Computed values

m-HfO2, P_O center, O sublattice position coordinated by 3 Hf atoms, mean separation 2.08 Å, total spin magnetization 0 μB (charge state +5), 1 μB (charge state +4), metastable state of the +4 defect
functional: HISS
remark: it has rearranged away from the named sites; one charge is never the lowest (negative U); an unsure charge correction; the host also self-traps holes; such values missed their lab check
vertical emission energy for recombination of a valence band hole with the defect in charge state +4: 1.00 eV
E_opt (vertical), hole photoionization to the valence band from charge +5: 5.25 eV